Computed values

compound, space group, system, theory, remark, result
4H-SiC, P63mc, "Mg on Si's site next to a vacancy of Si, on the quasi-cubic site of Si and the quasi-cubic site of Si, net spin 0 μB at charge 0 and 1 μB at charge -1, in a metastable form at charge -1", DD-r²SCAN, the same atoms are lower as another defect; the spin is unsure; may be a broken-symmetry spin state, "mass-weighted displacement ΔQ between charge states 0 and -1 0.90 amu^½ Å; max. atomic displacement, 0/-1 0.11 angstrom"
reaction Ir(C2H4)2(Cp)* → Ir(C2H4)2* + (Cp)* on Ir(111) precovered with 1.9 (Cp) per nm², -, 1.61 nm² cell, r²SCAN+rVV10//rev-vdW-DF2, "the same calculation in rev-vdW-DF2 missed its lab check on clean surfaces' barriers; the layer has a lower arrangement that the search missed; the path may rise further; only an estimate, as no saddle converged", Ea from the adsorbed reactant 1.06 eV
Si₀.₅Ge₀.₅(100)(2×1) with one F per dimer atom, -, "etch step (*Si)GeF3 + F2(g) → *SiF + GeF4(g) (F2 breaking the last Ge-Si back bond; once the site has reacted with 2 F2), at a site where one Ge atom starts bonded to F at 1.70, F at 1.74, F at 1.75, Si at 2.38 Å, 1.22 nm² cell", rev-vdW-DF2//r²SCAN+rVV10, not checked against measurements; one random arrangement of the alloy, "adsorption energy E_ads prior to reaction, with negative values for exothermic adsorption -0.09 eV"
K_Ta substitutional defect in amorphous Ta₄₀W₃₅Si₂₅, -, mean over sites, RPBE on r²SCAN geometries, not checked against measurements; a learned potential made the glass; only 1 site gave a value; sites were chosen for an easy hop of the host's atom, binding energy to a neighboring Ta vacancy (positive = attractive) 1.67 eV
gaseous PbI2, -, name: lead diiodide, G0W0@ωB97X-D3(BJ)//ωB97X-D3(BJ), -, "IE of occupied level 1, numbered from the top with degenerate levels merged 9.2 eV"
Na/Nb co-doped BaTiO₃ perovskite (1 Na replacing Ba and 1 Nb replacing Ti per 8 f.u.), -, "one quasi-random cell, stress-free, space group R3m, pseudocubic axes a ≤ b ≤ c, single domain at 0 K and fixed strain", r²SCAN+rVV10 with PBEsol's Born charges and ε∞, "this method missed its lab check; the cell is polar, so this may be a frozen ferroelectric's response", "relative permittivity εr in the c direction from the D–E chord between ±1 MV/cm 71.5; P(1 MV/cm) − P(0) along c in the stiffer sense 5.12 μC/cm²; energy-storage density W at E = 1 MV/cm (E ∥ c, stiffer polarity) 2.26 J/cm³; dielectric polarization induced by a c-axis bias of 1 MV/cm of the softer polarity 7.36 μC/cm²; stored energy density at 1 MV/cm along c (softer field polarity) 3.90 J/cm³"
molybdenum (Mo), "Im-3m, No. 229", "ordered alloy formed by replacing 1 out of every 16 Mo atoms with V, neutral Mo15V cell of symmetry Pm-3m, in tension along [100], other stresses relaxed", PBEsol, -, true axial stress σt under 12.5% tensile strain 29.9 GPa; true axial stress σt under 13.8% tensile strain 29.4 GPa; true axial stress σt under 15% tensile strain 28.7 GPa
amorphous oxide with a metal composition of In:Ga:Zn = 10:1:1, -, "O atom (bonded to 4 In; 3.49 Å from the defect) at interstitial H (charge +1; as a hydroxyl; nearest metals Zn at 2.5 Å, In at 2.8 Å, In at 2.9 Å, In at 3.0 Å and In at 3.0 Å)", r2SCAN, "not checked against measurements; a learned potential made the glass; the structure isn't a minimum in HSE06; includes a lasting rearrangement of the glass; without the cell's charged background, about 0.2 eV higher per unit of positive charge; with the core hole its sign may differ", initial-state O 1s core-level shift (CLS) from the mean O binding energy in the defect-free film -0.12 eV; initial-state O 1s core-level binding energy shift relative to the same atom in the defect-free structure 0.09 eV
sinoite (disilicon dinitride oxide), -, "substitutional bismuth on the silicon site (BiSi), net spin 0 μB at charge +1 and 1 μB at charge 0", DD-r²SCAN, -, trap level Et − Ev (+1/0) 2.72 eV; trap depth Ec − Et (+1/0) 5.33 eV
α-cristobalite SiO₂(101) surface with 4.9 single silanol groups/nm², -, "reaction O-Ta(NMe2)4* + NH2 → O-Ta(NMe2)3(NMeCH2)* + NH3 (hydrogen abstraction by a radical; following O-H* + Ta(NMe2)5 → O-Ta(NMe2)4* + HNMe2; the grafted Ta is bonded to one O of the surface), 1.63 nm² cell", HSE06-D3(BJ)//r²SCAN+rVV10, not checked against measurements; depends by tenths of an eV on whether the radical is hydrogen-bonded; depends on whether the radical takes a hydrogen bond, activation energy from the adsorbed state 0.04 eV; TS energy relative to isolated reactants -0.04 eV; ΔE‡_rev (adsorbed products → TS) 1.04 eV; overall energy barrier including desorption (largest rise from any state to a subsequent one) 0.11 eV
outward F diffusion at the Al-terminated (110) surface of γ-TiAl, -, "indices of the four-atom cell, the most weakly bound atom of an adsorbed layer of 10.2 F atoms/nm² (7 per cell), with the others left on the surface, from its most stable site up to 2.15 Å deep to that on the surface", RPBE on rescaled rev-vdW-DF2 geometries, "not checked against measurements; metastable, as a structure with another adatom moved lies lower; a lower route may have been missed; not the effective barrier, as the route passes a lower minimum that would trap the atom", "transition-state energy relative to the initial state, excluding zero-point energy 0.01 eV"
amorphous oxide with a metal composition of In:Ga:Zn = 1:3:2, -, "O atom (bonded to 2 Ga and 1 Zn; 3.72 Å from the defect) at interstitial H (charge +1; as a hydroxyl; nearest metals Ga at 2.4 Å, Zn at 2.6 Å, In at 3.0 Å, Ga at 3.1 Å and Zn at 3.3 Å)", HSE06 on r²SCAN geometries, such values missed their lab check; a learned potential made the glass, ¹⁷O quadrupole coupling constant (C_Q) 4.10 MHz
amorphous oxide with a metal composition of In:Ga:Zn = 1:3:6, -, "Zn atom (neighbours O at 1.85, 1.93, 1.95 and 2.00 Å; nearest metal Zn at 2.82 Å; 5.89 Å from the defect) at an O vacancy holding one H (charge 0; as H on metal; the missing O was bonded to 1 Ga and 3 Zn; nearest metals Zn at 1.5 Å, Ga at 2.0 Å, Zn at 2.5 Å, Ga at 3.1 Å and Zn at 3.1 Å)", HSE06 on r²SCAN geometries, a learned potential made the glass; this form is never the stable one in HSE06, local s spin magnetization inside the PAW sphere 0.002 electrons; p-orbital spin population in the atom's PAW sphere 0.003 electrons; spin-up minus spin-down d occupation in the atom's PAW sphere 0.001 electrons
vanadium aluminum carbide (V₂AlC), "P6₃/mmc, No. 194", "antimony diffusing by the vacancy mechanism, on Al's site, paired with a vacancy of Al", optB86b-vdW on r²SCAN geometries, the same calculation in r2SCAN missed its lab check; diffusion in real samples may be far faster, "Ea for diffusion, equilibrium cv, vs. bulk Al 3.19 eV"
amorphous gallium-zinc oxide (5:1 Ga:Zn), -, "O atom (bonded to 3 Ga; 3.78 Å from the defect) at an O vacancy (charge 0; the missing O was bonded to 3 Ga; nearest metals Ga at 1.6 Å, Ga at 1.7 Å, Ga at 2.3 Å, Ga at 3.2 Å and Ga at 3.3 Å)", LAK on r²SCAN geometries, such values missed their lab check; a learned potential made the glass; includes a lasting rearrangement of the glass, ¹⁷O quadrupole coupling constant (C_Q) 5.55 MHz
TiB2, P6/mmm, "Os migration by the vacancy mechanism, on Ti's site, paired with a vacancy of Ti", RPBE on r²SCAN geometries, not checked against measurements; may not be converged with the cell's size, solute–vacancy binding enthalpy at 0 K (positive when the pair is bound) 0.88 eV
Zn substituting for Ni at the Σ3 (111)[1-10] symmetric tilt grain boundary in CsCl-type NiAl, -, 7.04 solute atoms per nm², r²SCAN + Landauer transport, this method missed its lab check on pure metals' clean boundaries; may not be converged, added area-specific resistance vs. the undoped boundary 0.261 fΩ m²; areal resistance 0.960 fΩ m²; average reflection probability R 50.9 %; ballistic Landauer conductance per unit area 0.5302 ×10¹⁵ S/m²
the reaction SiI3OCH3* → SiI2OCH3* + I* on Si-terminated NbSi2(10-12) precovered with 11.7 O per nm², -, 1.53 nm² cell, optB88-vdW//rev-vdW-DF2, "the same calculation in rev-vdW-DF2 missed its lab check on clean surfaces' barriers; the layer has a lower arrangement that the search missed; the surface itself rearranges; the layer rearranges into a higher form than its reference, and a lower one may exist; may include a further rebuilding of the surface; it binds differently on the clean surface", "transition-state destabilisation relative to the clean surface, both energies referenced to the gas (positive = less stable) 0.27 eV"
amorphous In₂O₃, -, "O atom (bonded to 4 In; 3.18 Å from the defect) at interstitial H (charge +1; as a hydroxyl; nearest metals In at 2.6 Å, In at 2.6 Å, In at 2.6 Å, In at 2.7 Å and In at 2.8 Å)", LAK on r²SCAN geometries, such values missed their lab check; a learned potential made the glass, ¹⁷O quadrupole coupling constant (C_Q) 1.20 MHz
cubic Y2O3, Ia-3, "F on O's site next to Hf on Y's site, charge -2, spin 1, on the Y site with 6 O at a mean 2.28 Å, about C1 symmetry, nucleus: Y with 5 O at 2.26 to 2.34 Å and 1 F at 2.32 Å, 3.69 Å from the atom with the most spin", HSE06, "hardly checked against measurements for such a metal; the orbital term is left out, and may be large; the isotropic part lacks core polarization", isotropic hyperfine constant a of yttrium-89 -10.8 MHz; ⁸⁹Y dipolar hyperfine coupling constant T (A∥ = A_iso + 2T) -0.81 MHz
zirconium disilicide (ZrSi₂), "Cmcm, No. 63", "substitutional ruthenium on the zirconium site (RuZr), rich limits set by the pure elements or spontaneous vacancies, ignoring other compounds", PBEsol on r²SCAN geometries, not checked against measurements, heat of solution of bulk ruthenium at the Zr-rich limit 2.73 eV; heat of solution of bulk ruthenium at the Si-rich limit 0.46 eV
ZB gallium arsenide, -, "defect pair of substitutional tin on the gallium site and substitutional copper on the gallium site (SnGa–CuGa), charge -1, atom: As with 1 Cu at 2.35 Å, 2 Ga at 2.44 Å and 1 Sn at 2.58 Å, 2.3 Å from the defect", PBEsol ΔSCF on r²SCAN geometries, such values missed their lab check; one k-point can split like atoms by about 0.3 eV, As 3d core-level shift relative to the perfect crystal -0.33 eV
theta-Al2O3, C2/m, "Ga on Al's site next to Mg on Al's site, charge +1, spin 1, on the Al site with 4 O at a mean 1.77 Å and the Al site with 6 O at a mean 1.93 Å, about C1 symmetry, nucleus: Mg with 6 O at 1.94 to 2.12 Å, part of the defect, 2.12 Å from the atom with the most spin", HSE06, the isotropic part lacks core polarization, ²⁵Mg Fermi contact term a_iso 1.90 MHz; ²⁵Mg axial hyperfine parameter b (A∥ = a + 2b) 0.13 MHz
wurtzite aluminum nitride, -, substitutional potassium on the aluminum site (KAl), DD-RSH-CAM, a further charge may be stable, "maximum stable charge state, q_max 2 e; lowest stable charge state q -2 e"